Relaxed structures from a DFT study of interstitial C near the interface of SiO2 on the polar faces of 4H-SiC (model 3)

They can include metastable forms and reference structures, such as a clean host or a free molecule. Learned potentials proposed many of the starting structures, and made any amorphous part.

A periodic cell (C92H8O62Si119, charge -2), relaxed in r2SCAN:
281
Lattice="11.0972 0 0 -0.4268 11.089 0 -0.2774 0.1456 26.3739" pbc="T T T"
C 3.314 7.462 0.528
C 8.039 0.768 0.596
C 4.127 4.461 0.599
C 8.515 8.861 0.63
C 5.029 1.513 0.704
C 1.993 2.138 0.693
C 10.129 2.951 0.75
C 7.14 3.745 0.68
C 1.166 5.182 0.721
C 6.319 6.684 0.748
C 5.518 9.654 0.657
C 2.442 10.403 0.67
C 9.307 5.907 0.823
C 0.332 8.116 0.782
C 10.549 11.03 1.006
Si 2.878 5.72 1.222
Si 9.706 1.223 1.338
Si 6.749 1.991 1.268
Si 3.72 2.721 1.252
Si 0.74 3.443 1.283
Si 8.857 4.197 1.332
Si 5.856 4.961 1.292
Si 8.044 7.192 1.299
Si 5.038 7.941 1.257
Si 2.033 8.652 1.252
Si 7.25 10.11 1.252
Si 4.196 10.869 1.259
Si -0.096 6.408 1.359
Si 10.136 9.31 1.424
Si 1.579 0.452 1.479
C 2.891 5.716 3.15
C 6.739 1.999 3.182
C 3.735 2.745 3.171
C 0.761 3.467 3.197
C 8.857 4.207 3.23
C 5.862 4.958 3.188
C -0.09 6.427 3.25
C 8.016 7.175 3.219
C 5.018 7.926 3.17
C 2.049 8.662 3.183
C 7.186 10.136 3.18
C 4.175 10.872 3.18
C 1.629 0.524 3.324
C 9.705 1.271 3.26
C 10.144 9.356 3.307
Si 6.319 0.269 3.799
Si 3.338 1.025 3.847
Si 5.447 3.23 3.801
Si 2.463 3.983 3.798
Si 10.576 4.701 3.839
Si 7.58 5.454 3.821
Si 4.59 6.202 3.8
Si 1.617 6.938 3.823
Si 6.739 8.414 3.808
Si 3.745 9.154 3.814
Si 0.321 1.761 3.865
Si 8.435 2.493 3.856
Si 9.714 7.649 3.883
Si 0.759 9.869 3.866
Si 8.875 10.62 3.857
C 6.311 0.277 5.718
C 3.333 1.029 5.75
C 5.449 3.24 5.712
C 2.467 3.99 5.716
C 10.58 4.716 5.747
C 7.58 5.459 5.732
C 4.592 6.203 5.712
C 1.618 6.943 5.737
C 6.728 8.414 5.724
C 3.743 9.158 5.729
C 0.333 1.767 5.765
C 8.432 2.503 5.755
C 9.722 7.662 5.778
C 0.766 9.886 5.775
C 8.871 10.628 5.762
Si 6.726 2.005 6.339
Si 3.745 2.758 6.343
Si 8.867 4.23 6.35
Si 5.87 4.969 6.332
Si 2.892 5.711 6.348
Si 5.02 7.925 6.343
Si 1.617 0.533 6.373
Si 9.72 1.268 6.363
Si 0.765 3.493 6.364
Si -0.086 6.444 6.371
Si 8.009 7.183 6.356
Si 2.044 8.661 6.375
Si 10.15 9.396 6.384
Si 7.162 10.133 6.352
Si 4.179 10.88 6.35
C 6.723 2.007 8.231
C 3.737 2.762 8.239
C 8.878 4.241 8.24
C 5.867 4.976 8.23
C 5.015 7.924 8.248
C 4.169 10.88 8.249
C 1.611 0.541 8.283
C 9.724 1.27 8.253
C 0.768 3.502 8.266
C 2.888 5.715 8.254
C -0.081 6.462 8.274
C 8.016 7.193 8.251
C 2.04 8.665 8.282
C 10.153 9.408 8.291
C 7.161 10.13 8.252
Si 7.16 3.745 8.828
Si 8.014 0.773 8.852
Si 5.007 1.526 8.857
Si 2.045 2.271 8.902
Si 10.152 2.995 8.866
Si 4.157 4.48 8.874
Si 1.188 5.229 8.903
Si 9.306 5.972 8.875
Si 6.311 6.704 8.86
Si 3.312 7.431 8.905
Si 0.336 8.187 8.931
Si 8.449 8.908 8.908
Si 5.45 9.648 8.872
Si 2.463 10.392 8.898
Si 10.569 11.135 8.915
C 8.007 0.767 10.732
C 4.998 1.532 10.748
C 7.165 3.754 10.698
C 6.32 6.712 10.747
C -0.11 0.061 10.835
C 2.047 2.285 10.82
C 10.152 2.991 10.754
C 4.15 4.487 10.777
C 1.183 5.239 10.813
C 9.322 5.983 10.77
C 3.304 7.431 10.827
C 8.458 8.904 10.833
C 5.447 9.647 10.766
C 2.459 10.403 10.802
C 0.34 8.207 10.864
Si 6.725 2.021 11.277
Si 8.884 4.246 11.312
Si 5.877 4.984 11.307
Si 1.609 0.557 11.43
Si 9.671 1.291 11.42
Si 0.743 3.515 11.409
Si 8.026 7.16 11.436
Si 5.027 7.917 11.391
Si 7.158 10.139 11.386
Si 4.175 10.891 11.381
Si 3.763 2.777 11.457
Si 2.88 5.702 11.474
Si -0.081 6.477 11.464
Si 2.054 8.696 11.483
Si 10.151 9.438 11.512
C 6.72 2.008 13.089
C 8.91 4.263 13.139
C 5.859 4.995 13.128
C 1.608 0.596 13.317
C 9.617 1.308 13.348
C 0.713 3.528 13.295
C 5.032 7.89 13.272
C 7.142 10.123 13.268
C 4.194 10.895 13.266
C 3.794 2.79 13.441
C 2.876 5.686 13.448
C -0.056 6.495 13.393
C 8.029 7.121 13.372
C 2.085 8.731 13.423
C 10.154 9.471 13.488
Si 6.325 0.348 13.773
Si 0.242 1.805 13.84
Si 3.363 1.034 13.906
Si 8.287 2.662 13.864
Si 5.651 3.307 13.891
Si 10.516 4.769 13.902
Si 7.539 5.272 13.891
Si 4.645 6.148 13.886
Si 6.743 8.367 13.854
Si 2.394 3.922 14.042
Si 1.659 7.008 14.041
Si 9.719 7.693 14.022
Si 3.858 9.177 13.956
Si 8.777 10.68 14.011
Si 0.81 10.002 14.065
C 7.163 3.735 15.115
O 6.439 0.592 15.389
O 3.425 0.863 15.53
O 0.091 1.88 15.454
O 10.211 4.841 15.538
O 4.894 5.953 15.502
H 9.704 7.659 15.506
O 6.703 8.289 15.482
O 4.227 9.188 15.587
O 8.447 10.737 15.647
O 2.057 3.642 15.677
O 1.795 7.223 15.676
O 1.022 10.253 15.71
H 7.168 3.724 16.201
Si 1.017 2.656 16.523
Si 5.545 8.801 16.497
Si 7.1 11.172 16.476
Si 2.411 0.178 16.587
Si 10.527 4.899 17.129
Si 4.736 6.092 17.104
Si 1.89 6.773 17.233
O 1.707 1.45 17.33
O 6.293 10.004 17.284
O 7.874 1.273 17.491
O 0.017 3.439 17.522
O 0.62 5.88 17.49
O 3.196 5.874 17.479
O 5.179 7.603 17.51
O 2.754 10.547 17.791
O 5.565 4.986 17.909
O 9.364 5.502 18.079
O 1.869 7.871 18.414
Si 7.599 1.735 19.011
O 7.062 3.263 19.056
Si 5.784 4.215 19.322
O 10.572 7.649 19.425
Si 2.614 10.586 19.411
Si 9.646 6.3 19.503
O 6.479 0.767 19.692
O 4.502 3.3 19.711
Si 0.958 8.25 19.724
O 8.989 1.649 19.813
O 1.197 9.865 19.81
O 3.869 9.688 19.909
O 3.089 1.019 19.98
O 8.202 6.78 20
O 10.348 5.215 20.48
O 6.085 5.307 20.481
O 5.933 7.969 20.46
Si 3.824 2.246 20.763
Si 6.849 6.7 20.87
Si 4.827 9.007 21.026
O 1.417 7.662 21.166
Si 6.253 0.687 21.32
Si 9.076 1.631 21.447
O 4.959 1.579 21.698
O 2.823 3.073 21.715
O 5.587 10.236 21.761
O 10.028 0.454 21.904
O 9.528 3.112 21.912
O 7.539 1.395 21.957
Si 10.296 4.517 21.95
O 2.848 5.71 22.035
O 3.881 8.137 21.986
Si 2.545 7.288 22.272
O 7.217 6.712 22.443
O 0.68 4.296 22.528
Si 2.283 4.303 22.615
O 9.534 5.534 22.928
O 8.932 9.437 23.241
Si 9.701 10.881 23.446
O 0.697 0.262 23.57
Si 8.263 6.255 23.602
O 2.154 7.592 23.842
O 8.921 0.718 24.159
O 2.726 4.217 24.173
O 7.442 2.596 24.643
O 5.257 3.924 24.645
O 7.516 5.201 24.562
O 8.836 7.372 24.606
O 4.247 8.969 24.593
O 6.253 0.238 24.683
O 4.193 6.317 24.736
O 6.85 9.013 24.7
Si 8.512 8.976 24.862
Si 3.335 7.686 25.01
Si 1.239 0.55 25.081
Si 7.653 1.054 25.065
Si 3.952 4.747 25.105
O 9.9 10.082 25.144
Si 6.782 3.928 25.201
Si 5.521 9.788 25.18
O 1.69 2.083 25.586
O 2.112 10.652 25.551
C -0.682 11.225 25.934
H 4.743 1.64 25.98
H 9.847 3.06 26.025
H 0.822 5.348 25.996
H 6.087 6.839 26.027
H 9.073 6.071 26.11
H -0.011 8.266 26.061

A periodic cell (C92H8O62Si119, charge -2), relaxed in r2SCAN:
281
Lattice="11.0972 0 0 -0.4268 11.089 0 -0.2774 0.1456 26.3739" pbc="T T T"
C 7.999 0.763 0.643
C 4.122 4.498 0.642
C 10.092 2.978 0.714
C 7.143 3.773 0.687
C 1.171 5.253 0.746
C 5.471 9.625 0.704
C -0.393 11.016 0.677
C 5.043 1.534 0.754
C 9.311 5.96 0.806
C 6.296 6.705 0.783
C 3.28 7.486 0.751
C 0.399 8.166 0.807
C 8.489 8.952 0.828
C 2.446 10.431 0.824
C 2.06 2.221 0.868
Si 0.768 3.465 1.106
Si 9.779 1.206 1.184
Si 6.748 2.026 1.313
Si 3.74 2.772 1.31
Si 8.862 4.226 1.331
Si 5.839 4.978 1.311
Si 2.867 5.756 1.313
Si 8.019 7.182 1.349
Si 4.977 7.926 1.335
Si 4.19 10.892 1.315
Si -0.075 6.46 1.369
Si 2.067 8.665 1.444
Si 10.225 9.39 1.441
Si 7.147 10.162 1.355
Si 1.62 0.554 1.471
C 9.736 1.257 3.156
C 6.74 2.024 3.211
C 3.747 2.769 3.226
C 0.726 3.524 3.214
C 8.858 4.239 3.229
C 5.863 4.979 3.215
C 2.882 5.724 3.227
C 8.019 7.209 3.244
C 5.023 7.939 3.245
C 7.162 10.159 3.242
C 4.177 10.89 3.229
C 1.608 0.553 3.333
C -0.093 6.47 3.266
C 2.05 8.702 3.321
C 10.17 9.41 3.309
Si 6.307 0.301 3.848
Si 0.323 1.816 3.84
Si 8.46 2.5 3.813
Si 5.447 3.255 3.839
Si 2.428 3.993 3.82
Si 10.584 4.73 3.848
Si 7.58 5.469 3.84
Si 4.584 6.211 3.847
Si 3.326 1.049 3.863
Si 1.615 6.955 3.877
Si 9.73 7.686 3.888
Si 6.728 8.428 3.856
Si 3.758 9.174 3.885
Si 0.769 9.921 3.931
Si 8.88 10.654 3.854
C 8.451 2.51 5.733
C 5.458 3.256 5.745
C 2.465 3.998 5.748
C 7.584 5.475 5.747
C 6.31 0.296 5.753
C 3.327 1.041 5.771
C 0.326 1.786 5.764
C 10.574 4.748 5.766
C 4.595 6.214 5.753
C 1.616 6.956 5.781
C 9.724 7.694 5.786
C 6.734 8.429 5.76
C 3.753 9.175 5.785
C 0.762 9.913 5.821
C 8.872 10.65 5.763
Si 6.74 2.023 6.348
Si 1.61 0.561 6.391
Si 9.729 1.286 6.367
Si 3.744 2.772 6.359
Si 0.759 3.511 6.366
Si 8.875 4.243 6.35
Si 5.876 4.983 6.356
Si 2.891 5.717 6.372
Si -0.09 6.464 6.389
Si 8.017 7.199 6.371
Si 5.025 7.935 6.376
Si 2.044 8.677 6.404
Si 10.149 9.42 6.402
Si 7.166 10.151 6.368
Si 4.176 10.899 6.38
C 6.735 2.018 8.242
C 8.88 4.245 8.246
C 1.613 0.556 8.301
C 9.728 1.279 8.26
C 3.744 2.77 8.256
C 0.768 3.51 8.275
C 5.875 4.984 8.251
C 2.891 5.723 8.275
C -0.081 6.475 8.29
C 8.023 7.201 8.264
C 5.022 7.933 8.274
C 2.043 8.678 8.305
C 10.153 9.42 8.307
C 7.168 10.141 8.267
C 4.173 10.895 8.273
Si 7.168 3.751 8.838
Si 11 0.058 8.925
Si 8.022 0.782 8.862
Si 5.016 1.538 8.871
Si 2.049 2.283 8.912
Si 10.157 3.001 8.871
Si 4.163 4.487 8.883
Si 1.188 5.235 8.907
Si 9.309 5.976 8.88
Si 6.318 6.711 8.873
Si 3.315 7.439 8.918
Si 0.338 8.197 8.941
Si 8.454 8.915 8.919
Si 5.455 9.659 8.884
Si 2.467 10.406 8.912
C 8.015 0.769 10.742
C 7.173 3.753 10.709
C -0.103 0.064 10.847
C 5.007 1.535 10.763
C 2.056 2.288 10.831
C 10.159 2.991 10.76
C 4.159 4.487 10.783
C 1.185 5.239 10.814
C 9.325 5.98 10.772
C 6.329 6.714 10.757
C 3.31 7.433 10.835
C 8.466 8.905 10.843
C 5.455 9.652 10.775
C 2.467 10.408 10.814
C 0.346 8.21 10.87
Si 6.734 2.021 11.287
Si 8.891 4.244 11.314
Si 5.886 4.984 11.308
Si 1.618 0.559 11.437
Si 9.679 1.292 11.427
Si 0.75 3.514 11.411
Si 8.034 7.158 11.438
Si 5.034 7.921 11.388
Si 7.166 10.139 11.391
Si 4.184 10.892 11.392
Si 3.772 2.78 11.463
Si 2.883 5.698 11.462
Si -0.079 6.476 11.455
Si 2.062 8.699 11.485
Si 10.161 9.437 11.515
C 6.729 2.001 13.101
C 8.919 4.257 13.141
C 5.87 4.99 13.128
C 1.621 0.59 13.324
C 0.721 3.519 13.297
C 5.043 7.889 13.264
C 7.154 10.115 13.271
C 4.206 10.887 13.281
C 9.626 1.301 13.359
C 3.806 2.785 13.449
C 2.88 5.673 13.419
C -0.054 6.486 13.375
C 8.041 7.114 13.372
C 2.096 8.724 13.422
C 10.169 9.462 13.486
Si 6.339 0.339 13.783
Si 0.254 1.795 13.843
Si 4.642 6.148 13.849
Si 6.754 8.358 13.848
Si 3.375 1.029 13.914
Si 8.297 2.657 13.866
Si 5.66 3.305 13.895
Si 10.528 4.76 13.89
Si 7.549 5.269 13.887
Si 2.402 3.915 14.04
Si 1.662 6.989 13.997
Si 9.731 7.684 14.018
Si 3.868 9.164 13.963
Si 8.793 10.663 14.004
Si 0.824 9.993 14.067
C 7.177 3.733 15.116
O 6.47 0.566 15.402
O 3.443 0.859 15.537
O 0.111 1.856 15.458
O 10.236 4.828 15.526
O 4.854 5.975 15.462
H 9.725 7.645 15.502
O 6.72 8.264 15.476
O 1.78 7.156 15.626
O 4.241 9.147 15.6
O 8.477 10.678 15.643
O 2.067 3.632 15.68
O 1.045 10.239 15.713
H 7.182 3.727 16.201
Si 1.035 2.635 16.524
Si 5.565 8.757 16.5
Si 7.135 11.113 16.467
Si 2.434 0.162 16.591
Si 10.544 4.869 17.113
Si 4.731 6.059 17.058
Si 1.884 6.748 17.177
O 1.727 1.432 17.339
O 6.316 9.962 17.288
O 7.963 1.202 17.478
O 0.017 3.406 17.516
O 0.643 5.834 17.505
O 3.202 5.887 17.49
O 5.239 7.538 17.512
O 5.537 4.846 17.724
O 2.795 10.529 17.782
O 9.368 5.486 18.04
O 1.817 7.946 18.238
Si 7.653 1.705 18.966
O 7.091 3.22 18.962
Si 5.757 4.115 19.149
O 10.567 7.646 19.392
Si 2.658 10.516 19.399
Si 9.694 6.262 19.464
O 4.515 3.166 19.559
Si 0.99 8.208 19.619
O 6.558 0.736 19.675
O 9.033 1.671 19.806
O 1.234 9.815 19.807
O 3.927 9.622 19.88
O 3.11 0.935 19.991
O 8.247 6.659 20.034
O 5.98 5.273 20.243
O 10.495 5.171 20.365
O 6.022 7.927 20.5
Si 3.851 2.196 20.695
Si 6.82 6.548 20.777
O 1.594 7.484 20.911
Si 4.88 8.961 21.022
Si 6.29 0.672 21.291
Si 9.07 1.74 21.426
O 5.005 1.575 21.644
O 2.865 3.065 21.604
O 5.645 10.219 21.723
O 9.542 3.203 21.876
Si 10.441 4.547 21.864
O 10.016 0.59 22.024
O 7.565 1.406 21.959
O 3.947 8.116 22.001
O 2.953 5.68 22.083
Si 2.579 7.264 22.197
O 7.096 6.251 22.342
O 0.779 4.258 22.5
Si 2.4 4.253 22.608
O 9.675 5.648 22.75
O 8.493 9.596 23.255
Si 8.247 5.918 23.429
O 1.877 7.754 23.543
Si 9.331 10.983 23.466
O 2.932 4.006 24.112
O -0.293 10.812 24.076
O 8.446 7.217 24.341
O 8.832 0.836 24.398
O 7.923 4.695 24.411
Si 7.84 8.692 24.438
O 6.232 8.573 24.526
O 6.805 2.4 24.705
O 5.376 4.628 24.679
O 5.793 11.048 24.677
O 3.686 9.131 24.792
O 3.438 6.448 24.854
H -0.054 7.982 24.973
Si 3.833 4.921 25.146
Si 2.559 7.902 25.143
Si 7.408 0.974 25.176
Si 6.732 3.925 25.207
Si 5.155 9.627 25.217
Si 0.307 10.397 25.524
C 0.569 8.537 25.678
O 8.423 9.379 25.777
O 1.85 10.961 25.782
H 4.716 1.671 26.031
O 1.166 2.87 26.013
H 9.786 3.169 25.99
H 0.875 5.473 26.023
H 9.069 6.117 26.09
H 6.003 6.859 26.061

A periodic cell (C92H8O62Si119, charge -2), relaxed in r2SCAN:
281
Lattice="11.0972 0 0 -0.4268 11.089 0 -0.2774 0.1456 26.3739" pbc="T T T"
C 3.275 7.473 0.532
C 8.474 8.884 0.544
C 8.007 0.797 0.634
C 4.1 4.483 0.605
C 5.011 1.533 0.721
C 1.998 2.205 0.732
C 7.113 3.757 0.68
C 1.139 5.205 0.724
C 5.482 9.66 0.661
C 2.447 10.447 0.669
C 10.111 2.974 0.752
C 9.283 5.93 0.807
C 6.283 6.688 0.756
C 0.309 8.137 0.762
C 10.537 11.084 0.983
Si 2.85 5.736 1.235
Si 2.012 8.686 1.235
Si 7.205 10.137 1.246
Si 6.722 2.014 1.291
Si 3.714 2.754 1.288
Si 0.722 3.475 1.307
Si 8.832 4.217 1.326
Si 5.827 4.971 1.301
Si 8.006 7.194 1.287
Si 5 7.945 1.268
Si 4.181 10.889 1.281
Si 9.677 1.261 1.364
Si -0.118 6.432 1.356
Si 10.115 9.346 1.359
Si 1.574 0.488 1.452
C 6.724 2.017 3.195
C 3.73 2.766 3.193
C 0.743 3.489 3.209
C 8.841 4.226 3.222
C 5.844 4.97 3.194
C 2.872 5.732 3.155
C -0.109 6.447 3.242
C 8 7.2 3.198
C 4.996 7.938 3.173
C 2.033 8.686 3.167
C 7.17 10.144 3.167
C 4.166 10.888 3.19
C 1.621 0.547 3.31
C 9.695 1.285 3.26
C 10.118 9.378 3.256
Si 6.306 0.284 3.807
Si 5.436 3.246 3.823
Si 2.449 4.001 3.811
Si 10.559 4.722 3.843
Si 7.564 5.471 3.817
Si 4.572 6.215 3.808
Si 1.601 6.96 3.82
Si 6.718 8.427 3.807
Si 3.727 9.171 3.817
Si 0.742 9.892 3.845
Si 8.859 10.632 3.845
Si 3.328 1.041 3.855
Si 0.314 1.778 3.869
Si 8.423 2.511 3.859
Si 9.7 7.674 3.867
C 6.303 0.287 5.719
C 5.441 3.253 5.724
C 2.455 4.003 5.722
C 10.567 4.732 5.746
C 7.57 5.475 5.725
C 4.58 6.214 5.715
C 1.605 6.958 5.731
C 6.715 8.426 5.718
C 3.73 9.17 5.728
C 3.323 1.041 5.752
C 0.322 1.78 5.763
C 8.423 2.515 5.753
C 9.709 7.681 5.762
C 0.75 9.901 5.758
C 8.859 10.639 5.75
Si 6.717 2.016 6.346
Si 5.86 4.982 6.339
Si 5.007 7.936 6.346
Si 1.606 0.544 6.372
Si 9.71 1.279 6.363
Si 3.735 2.769 6.352
Si 0.753 3.505 6.368
Si 8.856 4.244 6.352
Si 2.879 5.725 6.353
Si -0.099 6.46 6.368
Si 7.998 7.198 6.354
Si 2.029 8.675 6.372
Si 10.139 9.409 6.379
Si 7.152 10.143 6.353
Si 4.168 10.891 6.355
C 9.714 1.276 8.25
C 6.715 2.013 8.233
C 3.728 2.769 8.243
C 8.867 4.249 8.238
C 5.858 4.984 8.232
C 8.008 7.201 8.247
C 5.006 7.932 8.247
C 7.153 10.137 8.249
C 4.16 10.888 8.25
C 1.602 0.546 8.279
C 0.757 3.509 8.265
C 2.877 5.724 8.254
C -0.091 6.471 8.269
C 2.03 8.674 8.277
C 10.144 9.415 8.283
Si 7.151 3.751 8.833
Si 10.988 0.052 8.915
Si 8.005 0.778 8.856
Si 4.999 1.532 8.865
Si 2.034 2.276 8.904
Si 10.142 3.001 8.868
Si 4.148 4.488 8.879
Si 1.178 5.235 8.904
Si 9.297 5.978 8.876
Si 6.303 6.711 8.863
Si 3.302 7.439 8.906
Si 0.327 8.194 8.93
Si 8.441 8.916 8.907
Si 5.442 9.655 8.875
Si 2.455 10.399 8.901
C 7.999 0.77 10.733
C 7.158 3.755 10.701
C 6.313 6.714 10.747
C 10.982 0.062 10.83
C 4.991 1.534 10.754
C 2.039 2.285 10.816
C 10.143 2.993 10.753
C 4.144 4.489 10.779
C 1.175 5.241 10.81
C 9.315 5.984 10.767
C 3.296 7.433 10.826
C 8.452 8.908 10.826
C 5.441 9.648 10.768
C 2.454 10.404 10.804
C 0.334 8.209 10.86
Si 6.719 2.022 11.289
Si 8.876 4.247 11.319
Si 5.872 4.984 11.316
Si 1.603 0.557 11.429
Si 9.666 1.289 11.422
Si 0.736 3.514 11.408
Si 8.021 7.164 11.435
Si 5.021 7.917 11.393
Si 7.153 10.141 11.389
Si 4.171 10.891 11.389
Si 3.754 2.778 11.462
Si 2.873 5.702 11.476
Si -0.088 6.478 11.463
Si 2.048 8.696 11.487
Si 10.145 9.439 11.51
C 6.716 2.005 13.099
C 8.904 4.261 13.143
C 5.859 4.99 13.134
C 1.606 0.589 13.315
C 9.616 1.301 13.343
C 0.708 3.522 13.292
C 5.028 7.885 13.273
C 7.139 10.12 13.269
C 4.192 10.889 13.277
C 3.785 2.785 13.437
C 2.869 5.68 13.446
C -0.061 6.493 13.387
C 8.027 7.123 13.358
C 2.082 8.724 13.43
C 10.153 9.467 13.483
Si 6.325 0.346 13.784
Si 0.238 1.797 13.833
Si 6.743 8.362 13.846
Si 3.358 1.031 13.907
Si 8.284 2.66 13.881
Si 5.649 3.304 13.912
Si 10.513 4.765 13.893
Si 7.537 5.271 13.912
Si 4.641 6.14 13.883
Si 2.388 3.915 14.04
Si 1.653 6.998 14.043
Si 9.713 7.689 14.014
Si 3.857 9.168 13.965
Si 8.776 10.675 14.006
Si 0.806 9.996 14.063
C 7.163 3.729 15.126
O 6.448 0.575 15.404
O 0.095 1.859 15.449
O 3.419 0.857 15.533
O 10.233 4.839 15.531
O 4.876 5.937 15.501
H 9.696 7.652 15.498
O 6.708 8.272 15.475
O 4.227 9.16 15.6
O 8.455 10.716 15.646
O 2.049 3.633 15.678
O 1.783 7.187 15.685
O 1.018 10.244 15.711
H 7.171 3.72 16.211
Si 1.011 2.641 16.519
Si 5.553 8.768 16.498
Si 7.111 11.141 16.483
Si 2.406 0.169 16.587
Si 10.529 4.879 17.12
Si 4.749 6.054 17.104
Si 1.892 6.74 17.24
O 1.703 1.441 17.336
O 6.299 9.971 17.288
O 7.904 1.21 17.532
O -0.003 3.411 17.515
O 0.632 5.835 17.522
O 3.209 5.86 17.502
O 5.212 7.559 17.513
O 2.746 10.536 17.794
O 5.574 4.92 17.889
O 9.351 5.489 18.049
O 1.855 7.848 18.416
Si 7.632 1.663 19.053
O 7.109 3.202 19.083
Si 5.808 4.143 19.297
O 10.55 7.614 19.426
Si 2.6 10.557 19.411
Si 9.618 6.268 19.48
O 6.493 0.721 19.74
O 4.535 3.219 19.693
Si 0.934 8.228 19.714
O 1.175 9.843 19.801
O 9.003 1.512 19.888
O 3.848 9.647 19.909
O 3.09 0.978 20.011
O 8.172 6.766 19.965
O 6.08 5.245 20.453
O 10.281 5.156 20.457
O 5.885 7.909 20.471
Si 3.849 2.202 20.773
Si 6.822 6.644 20.835
Si 4.794 8.964 21.032
O 1.373 7.655 21.169
Si 6.261 0.628 21.363
Si 9.093 1.518 21.524
O 4.974 1.538 21.727
O 2.871 3.066 21.718
O 5.569 10.176 21.779
O 9.542 3.022 21.923
Si 10.285 4.442 21.919
O 7.556 1.283 22.044
O 2.831 5.708 21.992
O 3.837 8.13 22.011
O 10.011 0.345 22.071
Si 2.503 7.273 22.268
O 7.209 6.629 22.405
O 0.686 4.254 22.456
Si 2.284 4.299 22.58
O 9.535 5.453 22.918
O 0.763 0.576 23.606
Si 8.243 6.156 23.559
O 8.681 9.68 23.616
Si 9.766 11 23.697
O 2.085 7.556 23.838
O 2.692 4.275 24.147
O 9.125 0.973 24.421
O 7.523 5.12 24.548
O 8.794 7.328 24.518
O 7.244 2.518 24.633
O 5.204 3.969 24.637
O 4.084 9.038 24.605
O 4.159 6.355 24.743
O 6.019 11.14 24.657
O 6.586 8.639 24.751
Si 8.215 8.807 24.919
Si 3.259 7.695 25.01
Si 1.393 0.778 25.088
Si 7.682 1.053 25.12
Si 3.903 4.783 25.106
Si 6.717 3.9 25.202
Si 5.442 9.7 25.191
O 10.273 10.189 25.175
O 1.787 2.298 25.619
O 2.221 10.829 25.56
C -0.005 0.179 25.983
H 4.721 1.669 25.997
H 9.841 3.075 26.026
H 0.802 5.357 25.999
H 6.029 6.831 26.037
H -0.024 8.274 26.041
H 9.058 6.077 26.095
